crystal & space group & functional & root-mean-square displacement of Au along one axis at 298 K by r2SCAN [Å] \\
\hline
K2Au3 & Immm & r2SCAN, harmonic & 0.123 \\